Q: What does PBEsol ΔSCF on r2SCAN+rVV10 geometries give for a Si atom (in Cl5Si2; bonded to 2 Cl and Si, and to N of the surface) of the adsorbed product of the step N-H* + Si2Cl6 → N-Si(SiCl3)Cl2* + HCl (SiCl3 = trichlorosilyl) on α-cristobalite SiO₂(101) with a surface NH₂ density of 4.9 nm⁻² (adsorbed at an areal density of 0.61/nm²) (remark: not checked against measurements; one of several forms of this termination; the surface is metastable, as it has a lower form; the product may have lower forms)?
A: The core-level Si 2p3/2 binding-energy shift (relative to Si bonded to 3 Cl and Si in gaseous Si2Cl6) is -2.13 eV.

Q: What does LAK with a full core hole on r2SCAN geometries give for an O atom (neighbours Ga at 1.88 Å (which has 4 O), Ga at 1.93 Å (4 O), Ga at 1.94 Å (5 O); 2.36 Å from the defect) at an O vacancy (charge 0; the missing O was bonded to 3 Ga; nearest metals Ga at 1.5 Å, Ga at 1.6 Å, Ga at 2.1 Å, Ga at 3.2 Å and Ga at 3.4 Å) in amorphous Ga₂O₃ (a-Ga₂O₃) (broadened by 1 eV, energy scale aligned to the experimental peak of ZnO) (remark: such values missed their lab check; a learned potential made the glass)?
A: The onset of the O K-edge absorption (where the cross-section reaches 0.25 Mb) is 532.00 eV, the centroid of the O K-edge absorption (over 528 to 548 eV) is 538.73 eV, the peak energy of the O K-edge absorption (1st of 3 peaks) is 534.9 eV, the peak energy of the O K-edge absorption (2nd of 3 peaks) is 537.9 eV and the peak energy of the O K-edge absorption (3rd of 3 peaks) is 540.2 eV.

Q: What does r2SCAN+rVV10//rev-vdW-DF2 give for the reaction SiH(CH3)3* → Si(CH3)3* + H* on Ir(111) precovered with 7.8 Si per nm² (1.03 nm² cell) (remark: the same calculation in rev-vdW-DF2 missed its lab check on clean surfaces' barriers; the clean surface's value is doubtful)?
A: The energy of the transition state less that on the clean surface, both relative to the gas is 0.16 eV.

Task: estimate the PBEsol ΔSCF on r2SCAN+rVV10 geometries result for a C atom (in C3H9Si; bonded to 3 H and Si; C-Si 1.86 Å; one of 2 alike) of reacted SiMe3Cl (split into C3H9Si (on O) and Cl (on Zr)) on fluorinated monoclinic ZrO2(001), with 7.5 bridging F per nm² (coverage 0.93 per nm²) (remark: its lab check passed, but had no case like this; other products may be lower).
Answer: core-level C 1s binding energy (from the vacuum level of the adsorbate-free surface, calibrated to one measured line) 289.21 eV

Task: estimate the hybrid DFT (HSE06) result for interstitial H (charge 0; as H on metal; nearest metals In at 2.2 Å, Ga at 2.7 Å, Ga at 2.9 Å, Zn at 3.0 Å and Zn at 3.0 Å) in amorphous In-Ga-Zn oxide (In:Ga:Zn = 1:3:2) (remark: not checked against measurements; a learned potential made the glass).
Answer: energy relative to the mean of the two neighbouring charge states (positive if this form is never stable, counting only the hydride at -1) 1.89 eV

Q: What does rev-vdW-DF2 give for the band of the O-H stretch of hydrogen-bonded OH bonded to two Al and Hf (2 modes per cell) at the reacting site before the step O-H* + O-Hf(OH)3* → (O)2Hf(OH)2* + H2O (earlier: HfCl4 binds at O-H and loses Cl as HCl, then H2O replaces the grafted group's Cl with OH, releasing HCl (three times)) on hydroxylated α-Al₂O₃(0001) (15.3 bridging OH/nm²) (cell area 1.4 nm²) (remark: not checked against measurements)?
A: The infrared intensity (per cell, field normal to the surface) is 3.3 km/mol.

Task: estimate the DD-RSH-CAM result for Pd on La's site in cubic La2O3 (Ia-3) (on the 8a site with 6 O neighbours at a mean 2.45 Å) (remark: the carriers may be the host's own; a charge may not be stable; a further charge may be stable).
Answer: highest stable charge 3 e

Task: estimate the DFT (r2SCAN) result for interstitially incorporated Ag in amorphous AlN (for q = 0, averaged over cells with only the lowest-energy site of each counted) (remark: this method missed its lab check; a learned potential made the glass; charge or spin leaves the guest in some cells).
Answer: distance from Ag to its nearest atom 2.27 Å

Task: estimate the ωB97X-D3(BJ) result for the TaH₂Cl₃ + SiH₄ → TaH₃Cl₂ + SiH₃Cl ligand-exchange transition state in the gas phase (on the singlet potential energy surface).
Answer: Si-Cl distance (forming bond) 2.28 Å and Si-Cl Mayer bond order (forming bond) 0.69

Task: estimate the RPBE//rev-vdW-DF2 result for CH₃OH/Ru(0001) (methylcyclopentadienyl precoverage 1.9 nm⁻²) (surface cell area 1.59 nm²) (remark: the same calculation in rev-vdW-DF2 missed its lab check on clean surfaces; the clean surface's cell may differ in width).
Answer: change in adsorption energy from the clean surface (positive if weaker) 0.19 eV

Task: estimate the r2SCAN-D4//ωB97X-D3(BJ) result for the vapor-phase conversion of Ta(CH₃O)₅ and Zn(C₂H₅)₂ into Ta(C₂H₅)(CH₃O)₄ and Zn(C₂H₅)(CH₃O) by exchange of ligands (remark: not checked against measurements).
Answer: reaction enthalpy at 298 K 75.2 kJ/mol

Q: What does a mean-field microkinetic model on optB88-vdW//rev-vdW-DF2 (worse than guessing on published processes) give for thermal atomic layer deposition of MoSi₂ from Mo(CO)₆ followed by SiH₄ on the Mo/Si-terminated (110) surface of tetragonal MoSi₂ (doses: 10 Pa for 2 s then 100 Pa for 10 s, with 5 s purges) (remark: this model missed its lab check; growth from the precursor alone may be false; the model has no sink for the precursor's carbon, so any that stays limits growth; unlimited, CVD-like growth from an endless supply of gas, with solid C favoured; the amount may depend on the film's assumed reach; the precursor alone deposits more if its residues can form a compound; not yet steady)?
A: The net Mo growth per cycle (400 °C) is 58 atoms/nm² and the net Si growth per cycle (400 °C) is 120 atoms/nm².